Simulation summary

| compound | symmetry | system | method | remark | ¹⁷O Fermi contact term [MHz] | ¹⁷O anisotropic HFCC A_aniso (A∥ = A_iso + 2A_aniso) [MHz] | ¹⁷O quadrupolar coupling constant C_Q [MHz] | quadrupole asymmetry parameter | Voronoi spin population of the atom [electrons] | s contribution to the site's PAW-sphere spin magnetisation [electrons] |
|---|---|---|---|---|---|---|---|---|---|---|
| monoclinic HfO2 | P21/c | Se on O's site, charge +3, spin 1/2, on the O site with 3 Hf at a mean 2.08 Å, about C1 symmetry, nucleus: O with 1 Se at 1.93 Å and 3 Hf at 2.17 to 2.30 Å, 1.93 Å from the atom with the most spin | HSE06 | this charge is never the stable one | -29.2 | -25.3 | -5.98 | 0.23 | 0.144 | 0.004 |